Simulation summary

Formula & Method & Calculated band gap [eV] \\
\hline
calcite LuBO$_3$ & DFT-HSE06 & 6.95 \\